Computed values

HSE06 (partly with r2SCAN force constants) + T-matrix and Boltzmann transport predicts that the point defect N_{O} in monoclinic Ga₂O₃ (threefold (two tetrahedral Ga neighbors) O site, neutral, 1 unpaired electron, 1e20 defects/cm³, averaged over directions) (remark: the same calculation in r2SCAN missed its lab check; leaves out scattering by the defect's spin or reorientation) has a κ_L at 200 K of 26.7 W/mK, a κ_L at 400 K of 11.5 W/mK and a κ_L at 600 K of 7.46 W/mK.
HSE06 on r2SCAN geometries (VASP) predicts that a substitutional selenium atom occupying the germanium site at the (0001) stacking fault of type I3 (T2) in Ge (space group #194) (charge 0, relative to its site in the bulk) (remark: not checked against measurements) has a segregation energy in a hexagonally stacked layer 1.2 Å from the fault centre of 0.111 eV and a relative energy of the site with local cubic stacking at a distance of 2.1 Å from the middle of the fault of 0.040 eV.
TASK predicts that interstitial-type O defect near the boundary of non-crystalline HfO₂ on non-crystalline InGaZn₄O₇ (0.5 Å into the amorphous InGaZn4O7 from interface 1, bonded to 1 Ga + 1 Hf + 1 O at charge 0, bonded to 1 Ga + 1 Hf + 2 Zn at charge -2) (remark: one site in one model; the same calculation in HSE06 missed its lab check) has a U_eff (q = -1) of -0.07 eV.
transition-state theory on r2SCAN+rVV10 (no better than guessing on published processes) predicts that the initial uptake of tetrakis(dimethylamido)zirconium after the inhibitor (dimethylamino)trimethylsilane (100 Pa; a layer with a one-molecule gap in each cell wherever it stays) on pristine W(110) compared to a-SiO₂ with a surface OH density of 4.1 per nm² (precursor at 10 Pa) (remark: this method missed its lab check on sticking probabilities; first steps on ideal surfaces, not a film's selectivity; one patch of a glass that a learned potential made; the slab has a lower form; this approach missed its lab check on selectivity; uptake on SiO2 is rough) has a log10 of the uptake selectivity for W(110) over SiO₂ (ratio of rates) at 150 °C of 3.8 and a log10 of the uptake selectivity for W(110) over SiO₂ (ratio of rates) at 250 °C of 4.8.
LC-ωPBE-D3(BJ)/SMD//B3LYP-D4 with no outer waters and a literature proton hydration energy gives the reaction [TaO(OH)₃(H₂O)₂] + H₂PO₂⁻ + H⁺ ⇌ [Ta(H₂PO₂)(OH)₄(H₂O)] + H₂O in aqueous solution (ligand, in any protonation state: hypophosphite) (remark: not checked against measurements, and ωB97M-V/SMD's mean absolute error on binding constants is 8.1 log units) a decimal logarithm of the equilibrium constant K at 25 °C of 13.3.
r2SCAN+rVV10 gives one Ar atom in amorphous Si3N4 (at one cell's bottleneck, centred 1.92 Å from the nearest atom of the undisturbed glass, closest contact Ar to N 2.36 Å) (remark: not checked against measurements; a learned potential made the glass; bonds of the glass change; the gas only turns or shifts at the saddle; counted from a lower form of the glass; a lower path may be missing) an activation energy of permeability (peak of the lowest-barrier path across the glass, gas-phase reference) of 8.32 eV, an energy barrier for diffusion along the easiest path through the glass (highest point minus lowest-energy site) of 6.90 eV and a ZPVE contribution to the permeation energy barrier of 0.04 eV.
harmonic transition-state theory on rev-vdW-DF2 predicts that the reaction CHC* → C2* + H* on Mo(110) precovered with 14.3 O per nm² (1.12 nm² cell) (remark: this method missed its lab check on clean surfaces' barriers; the surface itself rearranges; the layer rearranges into a higher form than its reference, and a lower one may exist; the search may have missed a lower arrangement of the layer; no saddle, and the path may rise further) has a log10(k_f/s⁻¹) at 200 °C of -9.2, a log10(k_f/s⁻¹) at 300 °C of -5.3 and a log10(k_f/s⁻¹) at 400 °C of -2.6.
PBE0-D3(BJ)//ωB97X-D3(BJ) predicts that the electron-impact fragmentation of SiCl₃I gas into the cation SiCl₃⁺ and the atomic anion I⁻ (remark: not checked against measurements) has a minimum energy thermochemically required for the reaction at 0 K of 8.04 eV.